Simulation summary

We ran DFT (PBEsol) on amorphous solid Ni₃₆Al₂₄C₄₀ (quenched from the melt) (remark: some light atoms bonded to each other; not fully relaxed; a learned potential made the glass) and found that its typical Al–Al NN distance is 2.79 Å, its typical Al→Ni NN distance is 2.39 Å, its typical Al→C NN distance is 2.05 Å, its typical Ni–Ni NN distance is 2.47 Å, its typical Ni→C NN distance is 1.90 Å and its typical C–C NN distance is 1.38 Å.